{"compound": "Mn3PtNi8", "space_group": "P4/mmm", "system": "Co substituting for Ni (site 2 of 3), 6.25% Co", "method": "vdW-DF2", "density of electronic states g(E) within roughly 0.4 eV on either side of the Fermi level [states/eV per atom]": 0.985, "DOS spin polarization near EF [%]": -8.51, "total spin moment ms of the cell [Bohr magnetons]": 30.66, "highest spin moment of any atom [Bohr magnetons]": 3.311}
{"compound": "YBCO (YBa2Cu3O7)", "system": "Cl substituting for O (site 3 of 4), 7.14% Cl", "method": "DFT-LDA", "remark": "doubtful", "density of electronic states g(E) within roughly 0.4 eV on either side of the Fermi level [states/eV per atom]": 0.352}
{"compound": "TaW2MoS8", "space_group": "P-6m2", "method": "revTPSS", "density of electronic states g(E) within roughly 0.4 eV on either side of the Fermi level [states/eV per atom]": 0.172}
{"compound": "epsilon-titanium monoxide", "system": "Pb_Ti (6-fold site), 5.56% Pb", "method": "r²SCAN+SOC", "density of electronic states g(E) within roughly 0.4 eV on either side of the Fermi level [states/eV per atom]": 0.182}
{"compound": "RuCo5Al6", "space_group": "P4/mmm", "system": "Ir_Co (site 1 of 3), 1 in 10", "method": "LAK", "density of electronic states g(E) within roughly 0.4 eV on either side of the Fermi level [states/eV per atom]": 0.254}
{"compound": "LaB4C2", "space_group": "P4/mmm", "system": "V_B×, 28-atom cell", "method": "DFT (PBEsol)", "density of electronic states g(E) within roughly 0.4 eV on either side of the Fermi level [states/eV per atom]": 0.251}
{"compound": "TiSi (titanium monosilicide)", "space_group": "Cmmm", "system": "Mn_Ti, 1 in 16", "method": "r2SCAN meta-GGA", "density of electronic states g(E) within roughly 0.4 eV on either side of the Fermi level [states/eV per atom]": 0.572, "DOS spin polarization near EF [%]": 2.40, "total spin moment ms of the cell [Bohr magnetons]": 3.02, "highest spin moment of any atom [Bohr magnetons]": 3.097}
{"compound": "HfZrTi2Ge2Si6", "space_group": "C2", "method": "r2SCAN meta-GGA", "density of electronic states g(E) within roughly 0.4 eV on either side of the Fermi level [states/eV per atom]": 0.334, "alloy formation enthalpy from the C2 parent compounds HfTiGeSi3 and ZrTiGeSi3 [meV per atom]": 0.140}
{"compound": "alpha-tungsten disilicide", "system": "Si_W×, 27-atom cell", "method": "WC", "density of electronic states g(E) within roughly 0.4 eV on either side of the Fermi level [states/eV per atom]": 0.232}
{"compound": "WGeSi", "space_group": "I4mm", "system": "Sn_Ge, 1 in 9", "method": "r2SCAN meta-GGA", "density of electronic states g(E) within roughly 0.4 eV on either side of the Fermi level [states/eV per atom]": 0.154}
{"compound": "SnPt2Se6", "space_group": "P-3m1", "system": "S substituting for Se (site 2 of 3), 1 in 24", "method": "optB88-vdW", "density of electronic states g(E) within roughly 0.4 eV on either side of the Fermi level [states/eV per atom]": 0.183}
{"compound": "TaW2MoSe8", "space_group": "Pmm2", "system": "W_i×, 24-atom cell", "method": "GFN1-xTB (tight binding)", "remark": "doubtful: the cells may differ in a second way, such as a distortion that only some of them made, so their differences needn't come from the stated change", "density of electronic states g(E) within roughly 0.4 eV on either side of the Fermi level [states/eV per atom]": 0.352}
{"compound": "vulcanite copper(II) telluride", "space_group": "Pmmn", "method": "r²SCAN+rVV10", "density of electronic states g(E) within roughly 0.4 eV on either side of the Fermi level [states/eV per atom]": 0.347}
{"compound": "(010) orthorhombic nickel germanide surface", "system": "5.2 Å film", "method": "DFT (PBE)", "density of electronic states g(E) within roughly 0.4 eV on either side of the Fermi level [states/eV per atom]": 0.571}
{"compound": "CuMnSb", "space_group": "I-4m2", "system": "V_Sb×, 24-atom cell", "method": "r2SCAN meta-GGA", "density of electronic states g(E) within roughly 0.4 eV on either side of the Fermi level [states/eV per atom]": 0.244, "DOS spin polarization near EF [%]": -1.06, "total spin moment ms of the cell [Bohr magnetons]": 0.235, "highest spin moment of any atom [Bohr magnetons]": 4.188}
{"compound": "WGe2SiO8", "space_group": "Immm", "system": "W_Ge×, 24-atom cell", "method": "DFT (PBE)", "density of electronic states g(E) within roughly 0.4 eV on either side of the Fermi level [states/eV per atom]": 0.293}
{"compound": "Pt2GeSi", "space_group": "Pmma", "system": "As_Ge, 1 in 8", "method": "r2SCAN meta-GGA", "density of electronic states g(E) within roughly 0.4 eV on either side of the Fermi level [states/eV per atom]": 0.225}
{"compound": "NbMoSe4", "space_group": "P-6m2", "system": "V_Se× (next to 3 Mo), 24-atom cell", "method": "GFN1-xTB (tight binding)", "remark": "doubtful: it relaxed to a cell whose proportions differ from the given one's by over 8%", "density of electronic states g(E) within roughly 0.4 eV on either side of the Fermi level [states/eV per atom]": 0.642}
{"compound": "HfNbS4", "space_group": "P-3m1", "system": "Ta substituting for Nb, 1 in 4", "method": "r²SCAN+rVV10", "density of electronic states g(E) within roughly 0.4 eV on either side of the Fermi level [states/eV per atom]": 0.332}
{"compound": "ZrSe3 (zirconium triselenide)", "space_group": "P21/m", "method": "DFT-LDA", "density of electronic states g(E) within roughly 0.4 eV on either side of the Fermi level [states/eV per atom]": 0.148}
{"compound": "ZrW2", "space_group": "Fd-3m", "system": "Sc_Zr, 12.5% Sc", "method": "r2SCAN meta-GGA", "density of electronic states g(E) within roughly 0.4 eV on either side of the Fermi level [states/eV per atom]": 0.493}
{"compound": "BaCaSb4", "space_group": "Pm", "method": "PW91", "density of electronic states g(E) within roughly 0.4 eV on either side of the Fermi level [states/eV per atom]": 0.269}
{"compound": "InAlSbAs", "space_group": "Pmn21", "method": "PW91", "density of electronic states g(E) within roughly 0.4 eV on either side of the Fermi level [states/eV per atom]": 0.024}
{"compound": "Ta2Nb4C3", "space_group": "C2/m", "system": "Ta_Nb× (site 1 of 2), 27-atom cell", "method": "r2SCAN meta-GGA", "density of electronic states g(E) within roughly 0.4 eV on either side of the Fermi level [states/eV per atom]": 0.322}
{"compound": "WMoC", "space_group": "I-4m2", "system": "Si_C (next to 2 Mo and 4 W), 1 in 10", "method": "DFT (PBEsol)", "density of electronic states g(E) within roughly 0.4 eV on either side of the Fermi level [states/eV per atom]": 0.447}
{"compound": "MgCo2", "space_group": "P63/mmc", "method": "r2SCAN meta-GGA", "density of electronic states g(E) within roughly 0.4 eV on either side of the Fermi level [states/eV per atom]": 0.792, "DOS spin polarization near EF [%]": -61.21, "highest spin moment of any atom [Bohr magnetons]": 1.827}
{"compound": "WGe", "space_group": "P213", "method": "DFT (PBE)", "density of electronic states g(E) within roughly 0.4 eV on either side of the Fermi level [states/eV per atom]": 0.616}
{"compound": "TaS2 (tantalum(IV) sulfide)", "system": "freestanding sheet", "method": "WC", "remark": "doubtful", "density of electronic states g(E) within roughly 0.4 eV on either side of the Fermi level [states/eV per atom]": 0.450}
{"compound": "anti-CdI2-type tantalum hemicarbide", "system": "V_Ta×, under -1.5% of biaxial strain in the (0001) plane, 27-atom cell", "method": "DFT (PBEsol)", "density of electronic states g(E) within roughly 0.4 eV on either side of the Fermi level [states/eV per atom]": 0.388}
{"compound": "Hf5C3N2", "space_group": "R-3m", "method": "r2SCAN meta-GGA", "density of electronic states g(E) within roughly 0.4 eV on either side of the Fermi level [states/eV per atom]": 0.215}
{"compound": "TiW3Al2C2", "space_group": "P-3m1", "method": "DFT (PBE)", "density of electronic states g(E) within roughly 0.4 eV on either side of the Fermi level [states/eV per atom]": 0.456}
{"compound": "MnTe2", "space_group": "Pa-3", "method": "DFT-LDA", "density of electronic states g(E) within roughly 0.4 eV on either side of the Fermi level [states/eV per atom]": 0.794, "DOS spin polarization near EF [%]": -26.85, "highest spin moment of any atom [Bohr magnetons]": 3.282, "observed": "ordered moment = 5 μB (pyrite, for Mn)"}